DFT results

At the harmonic transition-state theory on RPBE//rev-vdW-DF2 level, the loss of one H atom from adsorbed CH3OH to the Ir(111) surface, leaving CH2OH* and H*, at a CH2CHCH2 precoverage of 2.9 per nm² (in-plane cell area 1.03 nm²) (remark: the reactant is unbound in this method, so this means little) shows a log10 of the forward rate constant in s⁻¹ (200 °C) of -0.7, a log10 of the forward rate constant in s⁻¹ (300 °C) of 1.5 and a log10 of the forward rate constant in s⁻¹ (400 °C) of 3.0.

At the harmonic transition-state theory on RPBE//rev-vdW-DF2 level, the loss of one H atom from adsorbed CH2CHCCH to the Rh(100) surface, leaving CHCHCCH* and H* shows a log10 of the forward rate constant in s⁻¹ (200 °C) of 9.4, a log10 of the forward rate constant in s⁻¹ (300 °C) of 10.1, a log10 of the forward rate constant in s⁻¹ (400 °C) of 10.5, a log10 of the backward rate constant in s⁻¹ (300 °C, per site at unit coverages) of 8.8 and a log10 of the reaction probability per collision from the gas (300 °C) of 0.0.

At the harmonic transition-state theory on rev-vdW-DF2 level, the reaction Ru(cyclo[C(CHCH3)CHCHCHCH])(dmpd)* → Ru(dmpd)* + cyclo[C(CHCH3)CHCHCHCH]* on Ru(0001) (dmpd: 2,4-dimethylpentadienyl) (remark: this method missed its lab check on barriers; an adsorbate's ring lies on the surface, and has nearly left its metal) shows a log10 of the forward rate constant in s⁻¹ (200 °C) of 5.7, a log10 of the forward rate constant in s⁻¹ (300 °C) of 7.1 and a log10 of the forward rate constant in s⁻¹ (400 °C) of 8.0.

At the harmonic transition-state theory on RPBE//rev-vdW-DF2 level, CH3CH2OH* → CH3CH2O* + H* on ethylbenzene-precovered Mo(110) (1.7 molecules/nm²) (1.75 nm² cell, PhEt: ethylbenzene) (remark: the search may have missed a lower arrangement of the layer; the reactant is unbound in this method, so this means little) shows a log10 of the forward rate constant in s⁻¹ (200 °C) of 10.4, a log10 of the forward rate constant in s⁻¹ (300 °C) of 10.8 and a log10 of the forward rate constant in s⁻¹ (400 °C) of 11.0.